Relaxed structures from a DFT study of SiHCl2 adsorbed on Si-terminated Mo3Si(110) precovered with 5.9 I per nm²

They can include metastable forms and reference structures, such as a clean host or a free molecule. Learned potentials proposed many of the starting structures, and made any amorphous part.

A slab (Cl2HI8Mo48Si25), relaxed in rev-vdW-DF2 with the first 32 atoms held:
84
Lattice="11.9807 0 0 -3.9936 11.2955 0 0 0 22.5" pbc="T T F"
Si 5.99 0 6
Si 9.984 1.412 6
Si 1.997 2.824 6
Si 5.99 4.236 6
Si -1.997 5.648 6
Si 1.997 7.06 6
Si 5.99 8.472 6
Si -1.997 9.884 6
Mo 0.499 0.706 6.865
Mo 3.494 0.706 6.865
Mo -0.499 3.53 6.865
Mo 8.486 3.53 6.865
Mo 4.493 6.354 6.865
Mo 7.488 6.354 6.865
Mo 0.499 9.178 6.865
Mo 3.494 9.178 6.865
Mo 7.987 0.706 7.729
Mo 5.99 2.118 7.729
Mo 3.994 3.53 7.729
Mo 1.997 4.942 7.729
Mo 0 6.354 7.729
Mo -1.997 7.766 7.729
Mo 7.987 9.178 7.729
Mo 5.99 10.589 7.729
Mo 1.498 2.118 8.594
Mo 10.483 2.118 8.594
Mo 6.489 4.942 8.594
Mo 9.485 4.942 8.594
Mo 2.496 7.766 8.594
Mo 5.491 7.766 8.594
Mo -1.498 10.589 8.594
Mo 1.498 10.589 8.594
Si 11.977 0.004 9.438
Si 7.999 2.825 9.44
Si 0.005 4.239 9.431
Si 3.985 5.646 9.425
Si 7.978 7.059 9.439
Si -0.007 8.471 9.44
Si 3.999 9.885 9.43
Si 3.997 1.432 9.452
Mo 9.443 0.61 10.336
Mo 6.531 0.791 10.305
Mo 5.452 3.463 10.346
Mo 2.545 3.606 10.325
Mo 1.424 6.277 10.325
Mo -1.445 6.434 10.309
Mo -2.56 9.103 10.316
Mo 6.553 9.283 10.341
Mo 1.995 0.701 11.126
Mo 0.004 2.126 11.148
Mo 9.995 3.56 11.119
Mo 5.986 6.334 11.121
Mo 3.995 7.763 11.103
Mo 1.988 9.171 11.114
Mo 0.005 10.592 11.11
Mo 7.981 4.939 11.157
Mo 4.421 1.974 12.14
Mo 7.555 2.274 12.066
Mo 3.642 5.095 12.067
Mo 8.38 7.599 12.081
Mo -0.396 7.886 12.126
Mo 4.362 10.377 12.108
Mo 0.359 4.79 12.206
Mo 7.647 10.81 12.233
Si 5.994 0.061 12.697
Si 9.99 1.39 12.669
Si 1.992 2.901 12.713
Si -1.975 5.72 12.735
Si 1.928 7.023 12.691
Si 5.987 8.517 12.676
Si -2.012 9.869 12.678
Si 5.955 4.16 12.873
I 8.704 2.234 14.685
Si 0.047 5.076 14.726
I 3.39 6.163 14.72
I 7.333 7.643 14.727
I 3.263 1.917 14.772
I -0.769 8.998 14.81
I 3.212 10.192 14.778
I 7.813 11.223 14.965
Cl 9.876 5.459 15.195
H 0.524 6.277 15.467
I 6.145 4.272 15.587
Cl 0.33 3.543 16.13

A slab (Cl2HI8Mo48Si25), relaxed in rev-vdW-DF2 with the first 32 atoms held:
84
Lattice="11.9807 0 0 -3.9936 11.2955 0 0 0 22.5" pbc="T T F"
Si 5.99 0 6
Si 9.984 1.412 6
Si 1.997 2.824 6
Si 5.99 4.236 6
Si -1.997 5.648 6
Si 1.997 7.06 6
Si 5.99 8.472 6
Si -1.997 9.884 6
Mo 0.499 0.706 6.865
Mo 3.494 0.706 6.865
Mo -0.499 3.53 6.865
Mo 8.486 3.53 6.865
Mo 4.493 6.354 6.865
Mo 7.488 6.354 6.865
Mo 0.499 9.178 6.865
Mo 3.494 9.178 6.865
Mo 7.987 0.706 7.729
Mo 5.99 2.118 7.729
Mo 3.994 3.53 7.729
Mo 1.997 4.942 7.729
Mo 0 6.354 7.729
Mo -1.997 7.766 7.729
Mo 7.987 9.178 7.729
Mo 5.99 10.589 7.729
Mo 1.498 2.118 8.594
Mo 10.483 2.118 8.594
Mo 6.489 4.942 8.594
Mo 9.485 4.942 8.594
Mo 2.496 7.766 8.594
Mo 5.491 7.766 8.594
Mo -1.498 10.589 8.594
Mo 1.498 10.589 8.594
Si 7.978 2.826 9.431
Si 0.003 4.24 9.427
Si 4.004 5.655 9.437
Si 8.004 7.075 9.448
Si 0.007 8.465 9.425
Si 3.981 9.893 9.424
Si 7.973 11.277 9.442
Si 4.004 1.415 9.454
Mo 9.413 0.624 10.316
Mo 6.531 0.822 10.34
Mo 2.562 3.597 10.3
Mo 1.462 6.252 10.331
Mo -1.43 6.43 10.323
Mo -2.535 9.127 10.342
Mo 6.538 9.228 10.336
Mo 5.429 3.458 10.373
Mo -0.007 2.1 11.074
Mo 9.983 3.522 11.13
Mo 8 4.953 11.099
Mo 5.995 6.374 11.122
Mo 4.011 7.772 11.142
Mo 1.995 9.173 11.084
Mo 1.995 0.689 11.153
Mo -0.014 10.583 11.157
Mo 0.358 4.756 12.107
Mo 8.402 7.67 12.103
Mo -0.373 7.947 12.074
Mo 4.38 10.395 12.058
Mo 7.594 10.673 12.098
Mo 4.353 1.994 12.225
Mo 7.656 2.337 12.194
Mo 3.549 5.035 12.162
Si 1.951 2.831 12.644
Si 5.977 0.043 12.658
Si 9.969 1.375 12.666
Si 6.072 4.292 12.709
Si -1.949 5.665 12.683
Si 2.028 7.013 12.674
Si 6.025 8.483 12.844
Si -2.022 9.845 12.872
H 3.343 4.892 14.047
Si 4.709 4.198 14.549
I 3.244 10.442 14.71
I 11.081 0.35 14.766
Cl 4.273 2.104 14.783
I 0.699 3.83 14.835
I 8.836 6.582 14.783
I 0.643 7.716 14.761
I 7.901 2.782 14.95
I 5.599 7.936 15.351
I -1.606 10.411 15.401
Cl 4.591 4.755 16.536

A slab (Cl2HI8Mo48Si25), relaxed in rev-vdW-DF2 with the first 32 atoms held:
84
Lattice="11.9807 0 0 -3.9936 11.2955 0 0 0 22.5" pbc="T T F"
Si 5.99 0 6
Si 9.984 1.412 6
Si 1.997 2.824 6
Si 5.99 4.236 6
Si -1.997 5.648 6
Si 1.997 7.06 6
Si 5.99 8.472 6
Si -1.997 9.884 6
Mo 0.499 0.706 6.865
Mo 3.494 0.706 6.865
Mo -0.499 3.53 6.865
Mo 8.486 3.53 6.865
Mo 4.493 6.354 6.865
Mo 7.488 6.354 6.865
Mo 0.499 9.178 6.865
Mo 3.494 9.178 6.865
Mo 7.987 0.706 7.729
Mo 5.99 2.118 7.729
Mo 3.994 3.53 7.729
Mo 1.997 4.942 7.729
Mo 0 6.354 7.729
Mo -1.997 7.766 7.729
Mo 7.987 9.178 7.729
Mo 5.99 10.589 7.729
Mo 1.498 2.118 8.594
Mo 10.483 2.118 8.594
Mo 6.489 4.942 8.594
Mo 9.485 4.942 8.594
Mo 2.496 7.766 8.594
Mo 5.491 7.766 8.594
Mo -1.498 10.589 8.594
Mo 1.498 10.589 8.594
Si -0.003 0.013 9.448
Si 3.998 1.408 9.438
Si 7.992 2.82 9.424
Si -0.002 4.243 9.433
Si 7.985 7.069 9.433
Si -0.004 8.467 9.423
Si 3.992 9.889 9.435
Si 3.969 5.626 9.468
Mo 9.414 0.612 10.34
Mo 6.573 0.786 10.323
Mo 5.426 3.465 10.309
Mo 1.438 6.276 10.328
Mo -1.443 6.445 10.315
Mo -2.565 9.107 10.317
Mo 6.535 9.271 10.321
Mo 2.535 3.579 10.389
Mo 0.02 2.134 11.13
Mo 9.987 3.53 11.106
Mo 7.979 4.944 11.11
Mo 5.986 6.347 11.116
Mo 4.006 7.771 11.12
Mo 1.999 9.173 11.125
Mo -0.016 10.582 11.082
Mo 2 0.72 11.154
Mo 4.38 2.012 12.067
Mo 7.637 2.317 12.102
Mo 0.405 4.756 12.093
Mo 8.378 7.607 12.103
Mo -0.375 7.947 12.116
Mo 7.624 10.73 12.104
Mo 3.587 5.04 12.164
Mo 4.353 10.375 12.236
Si 2.019 11.281 12.626
Si 9.924 1.404 12.669
Si 5.922 4.21 12.714
Si -2.014 5.711 12.658
Si 1.933 7.064 12.679
Si 6.006 8.495 12.688
Si -2.031 9.855 12.697
Si 2.047 2.832 12.963
I 11.219 0.613 14.741
I 4.859 0.823 14.682
I 7.437 3.432 14.78
I -0.814 4.859 14.778
I 3.131 6.304 14.803
I 7.332 7.653 14.827
I -0.752 8.711 14.833
I 4.055 10.101 14.985
Si 1.991 2.517 15.466
H 0.854 3.218 16.124
Cl 3.648 3.419 16.42
Cl 2.001 0.668 16.506

A slab (Cl2HI8Mo48Si25), relaxed in rev-vdW-DF2 with the first 32 atoms held:
84
Lattice="11.9807 0 0 -3.9936 11.2955 0 0 0 22.5" pbc="T T F"
Si 5.99 0 6
Si 9.984 1.412 6
Si 1.997 2.824 6
Si 5.99 4.236 6
Si -1.997 5.648 6
Si 1.997 7.06 6
Si 5.99 8.472 6
Si -1.997 9.884 6
Mo 0.499 0.706 6.865
Mo 3.494 0.706 6.865
Mo -0.499 3.53 6.865
Mo 8.486 3.53 6.865
Mo 4.493 6.354 6.865
Mo 7.488 6.354 6.865
Mo 0.499 9.178 6.865
Mo 3.494 9.178 6.865
Mo 7.987 0.706 7.729
Mo 5.99 2.118 7.729
Mo 3.994 3.53 7.729
Mo 1.997 4.942 7.729
Mo 0 6.354 7.729
Mo -1.997 7.766 7.729
Mo 7.987 9.178 7.729
Mo 5.99 10.589 7.729
Mo 1.498 2.118 8.594
Mo 10.483 2.118 8.594
Mo 6.489 4.942 8.594
Mo 9.485 4.942 8.594
Mo 2.496 7.766 8.594
Mo 5.491 7.766 8.594
Mo -1.498 10.589 8.594
Mo 1.498 10.589 8.594
Si 11.969 0 9.427
Si 4.006 1.412 9.426
Si 7.981 2.822 9.449
Si 3.998 5.651 9.432
Si 7.984 7.065 9.425
Si 0.002 8.479 9.44
Si 3.984 9.876 9.45
Si 0.003 4.253 9.456
Mo 9.403 0.634 10.316
Mo 6.565 0.788 10.334
Mo 5.453 3.43 10.328
Mo 2.536 3.618 10.302
Mo -1.451 6.43 10.311
Mo -2.568 9.098 10.319
Mo 6.534 9.269 10.324
Mo 1.451 6.295 10.351
Mo 2.003 0.717 11.099
Mo 0 2.117 11.112
Mo 9.973 3.509 11.13
Mo 7.987 4.938 11.136
Mo 5.99 6.368 11.088
Mo 0.021 10.603 11.116
Mo 3.978 7.767 11.165
Mo 2.002 9.182 11.177
Mo 4.388 1.916 12.095
Mo 0.414 4.794 12.141
Mo 3.555 5.118 12.057
Mo 8.363 7.565 12.107
Mo -0.393 7.909 12.067
Mo 7.628 10.769 12.098
Mo 4.39 10.428 12.215
Mo 7.618 2.292 12.262
Si 9.948 1.353 12.69
Si 2.01 2.898 12.69
Si 5.977 4.221 12.67
Si -1.986 5.698 12.692
Si 5.994 8.519 12.701
Si -2.038 9.892 12.655
Si 6.047 0.06 12.759
Si 1.92 6.998 12.873
I 4.656 5.23 14.662
I 11.494 0.477 14.799
I 3.291 1.802 14.762
I -0.781 4.723 14.803
I 7.488 7.696 14.782
I -0.901 8.899 14.751
Si 4.204 10.637 14.757
I 7.711 2.98 14.973
Cl 2.023 10.873 15.202
H 8.612 0.597 15.42
I 2.052 7.199 15.486
Cl 4.749 9.308 16.292

A slab (Cl2HI8Mo48Si25), relaxed in rev-vdW-DF2 with the first 32 atoms held:
84
Lattice="11.9807 0 0 -3.9936 11.2955 0 0 0 22.5" pbc="T T F"
Si 5.99 0 6
Si 9.984 1.412 6
Si 1.997 2.824 6
Si 5.99 4.236 6
Si -1.997 5.648 6
Si 1.997 7.06 6
Si 5.99 8.472 6
Si -1.997 9.884 6
Mo 0.499 0.706 6.865
Mo 3.494 0.706 6.865
Mo -0.499 3.53 6.865
Mo 8.486 3.53 6.865
Mo 4.493 6.354 6.865
Mo 7.488 6.354 6.865
Mo 0.499 9.178 6.865
Mo 3.494 9.178 6.865
Mo 7.987 0.706 7.729
Mo 5.99 2.118 7.729
Mo 3.994 3.53 7.729
Mo 1.997 4.942 7.729
Mo 0 6.354 7.729
Mo -1.997 7.766 7.729
Mo 7.987 9.178 7.729
Mo 5.99 10.589 7.729
Mo 1.498 2.118 8.594
Mo 10.483 2.118 8.594
Mo 6.489 4.942 8.594
Mo 9.485 4.942 8.594
Mo 2.496 7.766 8.594
Mo 5.491 7.766 8.594
Mo -1.498 10.589 8.594
Mo 1.498 10.589 8.594
Si 0.003 0.005 9.439
Si 3.985 1.419 9.435
Si 0.005 4.229 9.447
Si 3.994 5.653 9.439
Si 7.987 7.057 9.425
Si 0.011 8.474 9.448
Si 3.996 9.88 9.428
Si 7.971 2.803 9.454
Mo 9.438 0.622 10.321
Mo 5.413 3.464 10.312
Mo 2.53 3.623 10.308
Mo 1.456 6.248 10.329
Mo -1.41 6.415 10.311
Mo -2.56 9.098 10.322
Mo 6.581 9.275 10.322
Mo 6.531 0.775 10.351
Mo 1.996 0.697 11.119
Mo 9.981 3.537 11.114
Mo 7.971 4.924 11.101
Mo 5.983 6.344 11.115
Mo 3.989 7.768 11.08
Mo 0.026 10.608 11.126
Mo -0.005 2.114 11.16
Mo 1.998 9.191 11.155
Mo 4.403 1.954 12.105
Mo 7.54 2.262 12.139
Mo 8.347 7.579 12.075
Mo -0.371 7.892 12.095
Mo 4.372 10.43 12.071
Mo 7.645 10.793 12.248
Mo 0.358 4.759 12.257
Mo 3.593 5.127 12.34
Si 6.074 8.485 12.633
Si 9.957 1.367 12.691
Si 2.021 2.874 12.685
Si 5.929 4.154 12.684
Si -1.986 5.652 12.677
Si 1.923 7.009 12.662
Si -2.002 9.87 12.671
Si 6.041 0.059 12.879
H 3.212 4.617 14.004
Si 3.897 6.108 14.568
I 8.501 6.386 14.716
I -0.787 8.846 14.733
I 4.722 9.101 14.737
I 3.224 1.868 14.758
I 8.742 2.294 14.787
I 0.023 4.385 14.977
I 7.871 11.032 14.999
I 1.957 11.107 15.538
Cl 2.395 6.76 15.888
Cl 5.27 5.352 15.962
